Calculated properties

r2SCAN on HSE06 geometries run on β-Ga2O3 (space group C2/m, monoclinic), C_O, charge -1, spin 1/2, on the O site with 3 Ga at a mean 1.87 Å, about Cs symmetry, nucleus: Ga with 4 O at 1.84 to 1.85 Å, 3.36 Å from the atom with the most spin, mean of 2 alike (remark: the sign means little, as η is near 1) finished: ⁶⁹Ga quadrupolar coupling constant C_Q = -12.1 MHz
PBEsol on HSE06 geometries run on wurtzite GaN (space group P63mc), B on Ga's site next to interstitial Be, charge +1, spin 1/2, about Cs symmetry, nucleus: Ga with 4 N at 1.91 to 2.11 Å and 1 Be at 2.54 Å, 3.45 Å from the atom with the most spin, mean of 2 alike (remark: this charge is never the stable one) finished: ⁶⁹Ga quadrupolar coupling constant C_Q = 40.1 MHz, integrated spin magnetization in the atom's Voronoi volume = 0.008 electrons